Simulation summary

PBE+U gives RbCr2Mn2O8 (rubidium chromium manganese oxide) (#12) an average volume per atom of 11.5 A^3/atom.